First-principles data

## Ba₈As₃PCl₄ (R3̄m, No. 166)
r2SCAN+rVV10 results
V_zz(As): 3.52 ×10²¹ V/m²
asymmetry parameter of the electric field gradient at As: 0.08
magnitude of the As quadrupole coupling constant: 26.5 MHz
highest NQR transition frequency for As: 13.2 MHz
V_zz(P): 1.43 ×10²¹ V/m²
asymmetry parameter of the electric field gradient at P: 0.00

## SiAs₄Se₈ (F4̄3m, No. 216)
r2SCAN+rVV10 results
V_zz(Si): 0.00 ×10²¹ V/m²
V_zz(As): -5.02 ×10²¹ V/m²
asymmetry parameter of the electric field gradient at As: 0.00
magnitude of the As quadrupole coupling constant: 37.8 MHz
highest NQR transition frequency for As: 18.9 MHz

## Ir₂RuCr (P4/mmm, No. 123)
DFT (r2SCAN) results
V_zz(Cr): -0.11 ×10²¹ V/m²
asymmetry parameter of the electric field gradient at Cr: 0.00
magnitude of the Cr quadrupole coupling constant: 0.411 MHz
highest NQR transition frequency for Cr: 0.206 MHz
V_zz(Ru): -1.82 ×10²¹ V/m²
asymmetry parameter of the electric field gradient at Ru: 0.00

## La4SnCBi (Cmcm)
DFT (r2SCAN) results
V_zz(Sn): -7.81 ×10²¹ V/m²
asymmetry parameter of the electric field gradient at Sn: 0.15
V_zz(C): 1.41 ×10²¹ V/m²
asymmetry parameter of the electric field gradient at C: 0.02
V_zz(Bi): -13.9 ×10²¹ V/m²
asymmetry parameter of the electric field gradient at Bi: 0.77

## Ga₄Au₃PtCa₂ (P4̄m2, No. 115)
DFT (r2SCAN) results
V_zz(Ca): 0.77 ×10²¹ V/m²
asymmetry parameter of the electric field gradient at Ca: 0.33
magnitude of the Ca quadrupole coupling constant: 0.763 MHz
highest NQR transition frequency for Ca: 0.162 MHz

## InPuBr4 (C2/c)
r2SCAN+U results
V_zz(In): -1.96 ×10²¹ V/m²
asymmetry parameter of the electric field gradient at In: 0.35
magnitude of the In quadrupole coupling constant: 36.5 MHz
highest NQR transition frequency for In: 6.03 MHz

## VPuCsCl₆ (P312, No. 149)
r2SCAN+U results
V_zz(Cs): -5.99 ×10²¹ V/m²
asymmetry parameter of the electric field gradient at Cs: 0.08
magnitude of the Cs quadrupole coupling constant: 0.497 MHz
highest NQR transition frequency for Cs: 0.106 MHz
V_zz(V): -0.182 ×10²¹ V/m²
asymmetry parameter of the electric field gradient at V: 0.65

## AuMg₃Ba (P2₁/m, No. 11)
DFT (r2SCAN) results
V_zz(Ba): -4.98 ×10²¹ V/m²
asymmetry parameter of the electric field gradient at Ba: 0.07
magnitude of the Ba quadrupole coupling constant: 28.4 MHz
highest NQR transition frequency for Ba: 14.2 MHz

## CrHPO3·2H2O (P212121)
r2SCAN+U results
V_zz(Cr): -2.76 ×10²¹ V/m²
asymmetry parameter of the electric field gradient at Cr: 0.13
magnitude of the Cr quadrupole coupling constant: 10.0 MHz
highest NQR transition frequency for Cr: 5.03 MHz
V_zz(P): -1.86 ×10²¹ V/m²
asymmetry parameter of the electric field gradient at P: 0.20

## YMO (P6₃cm, No. 185)
r2SCAN+U results
V_zz(Mn): -0.76 ×10²¹ V/m²
asymmetry parameter of the electric field gradient at Mn: 0.55
magnitude of the Mn quadrupole coupling constant: 6.09 MHz
highest NQR transition frequency for Mn: 1.74 MHz

## Al₂ZnAg (R3m, No. 160)
DFT (r2SCAN) results
V_zz(Ag): 1.10 ×10²¹ V/m²
asymmetry parameter of the electric field gradient at Ag: 0.00
V_zz(Zn): -3.03 ×10²¹ V/m²
asymmetry parameter of the electric field gradient at Zn: 0.00
magnitude of the Zn quadrupole coupling constant: 8.95 MHz
highest NQR transition frequency for Zn: 2.68 MHz

## Ag₂La₄C (C2/m, No. 12)
DFT (r2SCAN) results
V_zz(Ag): -8.60 ×10²¹ V/m²
asymmetry parameter of the electric field gradient at Ag: 0.15
V_zz(C): -0.52 ×10²¹ V/m²
asymmetry parameter of the electric field gradient at C: 0.11